DFT results

Compound & Symmetry & Case & Method & Remark & Result \\
\hline
CsMnVF6 & P312 & - & BEEF-vdW & - & largest local magnetic moment (spin contribution) 4.576 μB \\
Zn2SnSe4 & I-4 & - & DFT-PBEsol & - & heat of formation -0.50 eV per atom \\
Ag8In3Au & R3m & - & DFT-PBEsol & - & heat of formation 0.06 eV per atom \\
BaLaCuS2Se & Cmcm & -1.5% (100) biaxial strain & BLYP & - & calculated bandgap 1.47 eV \\
ordered Cs2Cd0.5Zn0.5Ge & C2/m & - & DFT-r2SCAN & - & minimum first-shell coordination distance d_min of Ge 2.412 Å; largest Ge–ligand distance in the first coordination shell 2.589 Å \\
Be2Zn5S5Se2 & R3m & - & SG4 & - & harmonic average of the effective mass of holes over crystal directions 0.390 m_0 \\
Ti3Ni2Ga3 & P-62m & - & MS1 & doubtful: it includes the strain energy of another functional's geometry & heat of formation -0.55 eV per atom \\
Ta3Co2 & I4/mmm & - & MACE-MPA-0 (machine-learned potential) & - & Hill shear modulus 69.05 GPa; Hill-averaged Young's modulus 185.7 GPa; elastic stiffness c11 292.5 GPa; elastic stiffness c12 189.6 GPa; elastic stiffness c13 145.7 GPa; elastic stiffness c33 261.4 GPa \\
MgGaAlSe2TeS & P1 & - & DFT-PBEsol & - & a-axis lattice constant 6.698 Å; b-axis lattice constant 8.240 Å; cell length c 10.62 Å; ρ 4.032 g/cc; nearest-neighbor distance averaged over all atoms 2.397 Å \\
Sc3RhGaAl2SnGe & Ima2 & - & PET-MAD-S 1.6 (machine-learned potential) & - & compression modulus 93 GPa \\
Sc3Au2Cu & P-3m1 & - & DFT-r2SCAN & - & compression modulus 108 GPa \\
Li2CdSiSe2Te2 & Fmm2 & - & DFT-r2SCAN & - & volume 27.2 Å^3/atom \\